Calculated properties

According to ωB97X-D3(BJ), gaseous PH2Ph (name: phenylphosphine) has a ZPVE of 2.983 eV.
According to ωB97X-D3(BJ), gaseous HfCpH⁻ (doublet, anion of: (cyclopentadienyl)hydridohafnium) has a ZPVE of 2.360 eV.
At the ωB97X-D3(BJ) level, gaseous Ga(OEt)3⁻ (doublet, anion of: triethoxogallium) shows a ZPVE of 5.694 eV.
According to ωB97X-D3(BJ), gaseous InMe⁺ (doublet, cation of: methylindium) has a ZPVE of 0.921 eV, a lowest normal-mode frequency (harmonic) of 243 1/cm and a highest harmonic frequency ω_max of 3237 1/cm.
At the ωB97X-D3(BJ) level, gaseous BH(CO) (name: carbonylhydridoboron) shows a ZPVE of 0.485 eV, a lowest normal-mode frequency (harmonic) of 398 1/cm and a highest harmonic frequency ω_max of 2879 1/cm.
At the ωB97X-D3(BJ) level, gaseous CClBr3⁺ (doublet, rearranged, cation of: tribromochloromethane) (remark: the ion is at best metastable) shows a ZPVE of 0.217 eV, a lowest normal-mode frequency (harmonic) of 132 1/cm and a highest harmonic frequency ω_max of 888 1/cm.
According to ωB97X-D3(BJ), gaseous PH2(NH2) (name: aminophosphine) has a ZPVE of 1.206 eV, a lowest normal-mode frequency (harmonic) of 353 1/cm and a highest harmonic frequency ω_max of 3702 1/cm.
At the ωB97X-D3(BJ) level, gaseous Ag(MeCp)⁻ (doublet, anion of: (methylcyclopentadienyl)silver) shows a ZPVE of 2.957 eV.